Calculated properties

A (11-20)-oriented surface of IrCo$_{2}$ intermetallic in No. 187 (d$_{slab}$ = 7.8 Å) was studied in SevenNet-l3i5 (machine-learned potential) (remark: not the ground state), where its surface energy equals 2.63 J/m2.
Ta$_{4}$Nb$_{4}$Co intermetallic in No. 139 was studied in DFT (LDA), where its density of states within about 0.4 eV of the Fermi level equals 1.039 states/eV per atom.
S substituting for Te in Cd4Se3Te in Amm2 (1 in 4) was studied in PET-OMAD-S+D3(BJ) (machine-learned potential), where its substitution energy equals -0.92 eV.
Within HSEsol, Cs$_{2}$PtF$_{6}$ (cesium platinum fluoride) in No. 164 is found to have a calculated smallest direct gap of 4.913 eV.
A neutral missing Te atom (v$_\text{Te}$) in IrPd$_{2}$Te$_{6}$ (iridium palladium telluride) in No. 162 (27-site supercell, all Δμ = 0 relative to the elemental phases) was studied in DFT (r2SCAN), where its defect formation energy equals 1.81 eV.
Within MACE-MPA-0 (machine-learned potential), a (0001)-oriented surface of Mn$_{2}$Ga$_{2}$Sn intermetallic in No. 164 (d$_{slab}$ = 9.9 Å) is found to have a surface energy of 1.18 J/m2.
Fe substituting for Cr (site 2 of 4) in Ta3Cr8Ga in P3m1 (1 in 24) was studied in r2SCAN-L, where its density of states within about 0.4 eV of the Fermi level equals 0.827 states/eV per atom.
Within DFT (PBEsol), a neutral interstitial O atom (O$_\text{i}$) in ScPd$_{14}$Ag intermetallic in No. 123 (32-site supercell, all Δμ = 0 relative to the elemental phases) is found to have a defect formation energy of 0.09 eV.
Within r2SCAN+rVV10, a (0001)-oriented surface of Ni$_{3}$AuSb$_{8}$ (nickel gold antimonide) in No. 148 (d$_{slab}$ = 3.6 Å) (remark: doubtful) is found to have a density of states within about 0.2 eV of the Fermi level of 0.459 states/eV per atom.
Within r2SCAN+D3(BJ), a sheet of Nb$_{2}$Sn$_{3}$S$_{10}$ (niobium tin sulfide) in No. 12 (2-layer stack) is found to have a mean distance to the nearest neighbour of 2.468 Å, a height between the outermost atoms of 8.989 Å and a mean spacing of the layers of 5.822 Å.
Neutral antisite Ti on the Al sublattice (Ti$_\text{Al}$) (site 1 of 7) in Ti$_{5}$Al$_{11}$ intermetallic in No. 99 (32-atom supercell, Ti-rich conditions) was studied in DFT (PBEsol), where its defect formation energy equals -0.17 eV.
Within DFT (r2SCAN), Si$_{8}$Ge$_{3}$Sn$_{5}$ in No. 1 is found to have a calculated widest gap near the Fermi level of 0.318 eV and a calculated gap between filled and empty levels of 0.318 eV.
Within DFT (r2SCAN), neutral antisite Cu on the Hf sublattice (Cu$_\text{Hf}$) in Hf$_{2}$FePdCu$_{2}$Al$_{2}$ in No. 25 (cell size N$_{atoms}$ = 32) is found to have a density of states within about 0.4 eV of the Fermi level of 0.431 states/eV per atom, a net spin moment of the cell of 0.000 μB and a largest spin moment on one atom of 2.291 μB.
Within PBEsol+DMFT, the (111) surface of Ti6Sn2O in Fm-3m (14.3 Å film) is found to have a calculated band gap of 0.00 eV.
A substitutional Zn impurity at the Al site (Zn$_\text{Al}$) (next to 4 P) in Ga$_{2}$AlNP$_{2}$ in No. 156 (substituted fraction x = 1/6) was studied in DFT (r2SCAN), where its lattice constant a equals 3.622 Å, its lattice constant c equals 18.05 Å, its mean distance from the doped site to its 4 nearest neighbours equals 2.294 Å and its change in volume per atom equals -0.631 %.
A neutral missing Mg atom (v$_\text{Mg}$) (14-fold site) in Mg$_{5}$AgZn$_{2}$ intermetallic in No. 69 (cell size N$_{atoms}$ = 32) was studied in DFT (PBEsol), where its density of states within about 0.4 eV of the Fermi level equals 0.327 states/eV per atom.
Within DFT (r2SCAN), SrAu$_{3}$Si$_{2}$ (strontium gold silicide) in No. 2 is found to have a density of states within about 0.4 eV of the Fermi level of 0.357 states/eV per atom.
A substitutional Si impurity at the Al site (Si$_\text{Al}$) (site 2 of 3) in In$_{2}$GaAl$_{3}$As$_{6}$ (indium gallium aluminum arsenide) in No. 1 (substituted fraction x = 1/12) was studied in DFT (r2SCAN) (remark: doubtful), where its substitution energy equals 2.04 eV.
A substitutional Te impurity at the I site (Te$_\text{I}$) in PoSbI in No. 12 (substituted fraction x = 1/12) was studied in r2SCAN+D3(BJ), where its calculated widest gap near the Fermi level equals 0.424 eV and its calculated gap between filled and empty levels equals 0.000 eV.
Within rev-vdW-DF2, a (001)-oriented surface of Pd$_{2}$Te (palladium telluride) in No. 139 (d$_{slab}$ = 4.1 Å) (remark: doubtful) is found to have a density of states within about 0.2 eV of the Fermi level of 0.545 states/eV per atom.
Within hybrid DFT (HSE06), a neutral Ti vacancy in Ti3Ir2NiAl3 in P-62m (27-atom cell, from the pure elements) (remark: doubtful: it includes the strain energy of another functional's geometry) is found to have a defect formation energy of 4.04 eV.
Within rMS-RPBEl, a substitutional Y impurity at the Sr site (Y$_\text{Sr}$) in K2NiF4-type Sr$_{2}$TiO$_{4}$ (substituted fraction x = 1/10) (remark: doubtful) is found to have a net spin moment of the cell of 0.111 μB and a largest spin moment on one atom of 0.022 μB.
A substitutional Zn impurity at the Fe site (Zn$_\text{Fe}$) in Ta$_{2}$VFe intermetallic in No. 123 (substituted fraction x = 1/8) was studied in DFT (r2SCAN) (remark: doubtful), where its density of states within about 0.4 eV of the Fermi level equals 0.853 states/eV per atom, its spin polarisation near the Fermi level equals 10.25 %, its net spin moment of the cell equals 3.433 μB and its largest spin moment on one atom equals 1.557 μB.
A neutral Zr vacancy in ZrCrGe in P31m (27-atom cell) was studied in SOGGA, where its density of states within about 0.4 eV of the Fermi level equals 0.769 states/eV per atom, its spin polarisation near the Fermi level equals -5.57 %, its net spin moment of the cell equals 18.02 μB and its largest spin moment on one atom equals 2.368 μB.